Computed values

compound, space group, case, theory, remark, formation enthalpy [eV atom⁻¹], measured
BP, "P63/mmc, No. 194", -, DFT-PBEsol, -, 0.67, "BP (cubic, F-43m): formation enthalpy -27.6 kcal/mol (298 K)"
Cu3Ir, "Pm-3m, No. 221", -, PET-OMAD-S (machine-learned potential), -, 0.13, -
Al4PAsSb2, "I-42m, No. 121", -, PET-OMat-S+D3(BJ) (machine-learned potential), -, -0.23, -
Co3NiAl4, "Im-3m, No. 229", -, DFT-PBEsol, -, -0.63, -
Ti3CdC, "Pm-3m, No. 221", -, DFT (LDA), -, -0.53, -
rutile SnO2, P42/mnm, started as Pnnm, rSCAN, doubtful: it includes the strain energy of another functional's geometry, -1.97, formation enthalpy -577.6 kJ/mol (298 K)
PbSe2, "P42/mnm, No. 136", -, DFT (r2SCAN), -, 0.03, -
TaNb2CN2, "P-6m2, No. 187", -, DFT-PBE, -, -0.88, -
Nb2Hf2C3, "I4/mmm, No. 139", -, DFT-PBEsol, -, -0.69, -
CdHgSeTe, P3m1, -, DFT-PBEsol, -, -0.28, -
Hf3TiC4, "Pm-3m, No. 221", -, DFT-PBE, -, -0.93, -
PtAgCu2, "I-4m2, No. 119", -, DFT (LDA), doubtful: it includes the strain energy of another functional's geometry, 0.01, -
CoAgAl3, "P3m1, No. 156", -, DFT-PBE, doubtful: it includes the strain energy of another functional's geometry, -0.27, -
InAsAlP3, P3m1, -, DFT-PBEsol, -, -0.09, -
ZrMoNb2N4, "P-6m2, No. 187", -, DFT-PBEsol, -, -1.18, -
La3Zn2Ag, "P-3m1, No. 164", -, DFT-PBEsol, -, -0.25, -
NbMo2, P-3m1, -, PET-MAD-S 1.6 (machine-learned potential), -, -0.05, -
W2IrAg, "Pmm2, No. 25", -, DFT-PBE, doubtful: it includes the strain energy of another functional's geometry, 0.27, -
InAlP2, "P3m1, No. 156", -, rSCAN, -, -0.55, -
Ge3Sn, "P-4m2, No. 115", -, DFT-PBEsol, -, 0.04, -
TiMoGe4, "P4/mmm, No. 123", -, PET-OMat-S (machine-learned potential), -, -0.22, -
ZrTa2C3, "P-3m1, No. 164", -, DFT-PBEsol, -, -0.80, -
TlInS2-II, -, -, DFT (r2SCAN), doubtful: it includes the strain energy of another functional's geometry, -0.71, -
TiAgAl2, P-6m2, -, vdW-DF2, doubtful: it includes the strain energy of another functional's geometry, -0.12, -
Al2NP, "R-3m, No. 166", -, DFT-PBE, -, -0.43, -
Al2AsSb, "P-4m2, No. 115", -, PET-OMat-S (machine-learned potential), -, -0.28, -
TiHfCN, "P4/mmm, No. 123", -, DFT (r2SCAN), -, -1.53, -
Rb4I3Cl, Pm-3m, -, DFT-PBEsol, -, -1.70, -
InBN2, "P-4m2, No. 115", -, DFT-PBEsol, -, -0.11, -
CsK2La3S6, "C2/m, No. 12", -, PET-OMAD-S (machine-learned potential), -, -1.79, -
Pt2GeSi, "P4/mmm, No. 123", -, DFT-PBEsol, -, -0.29, -
Al6P5N, "P31m, No. 157", -, DFT-PBE, -, -0.68, -